DFT results

gas-phase reaction VHCl3 → VCl3 + H
functional: PBE0-D3(BJ)
interatomic distance from vanadium to the hydrogen atom of the leaving ligand in the reactant: 1.588 Å
Wiberg-Mayer bond order to the leaving group (total): 0.88
inverse compliance constant of the breaking bond: 211 N/m
Q$_{Bader}$(L), L = leaving ligand, reactant geometry: -0.26 e
electronic bond dissociation energy without fragment relaxation: 183 kJ/mol